[HSE06] wurtzite gallium nitride [P6₃mc], lead at the gallium position, charge 0, spin 1/2, about C3v symmetry, nucleus: Ga with 4 N at 1.92 to 1.96 Å, 3.96 Å from the atom with the most spin, mean of 6 alike (remark: the isotropic part lacks core polarization): ⁶⁹Ga isotropic hyperfine coupling = -18.3 MHz, ⁶⁹Ga anisotropic hyperfine parameter b (A∥ = a + 2b) = 0.43 MHz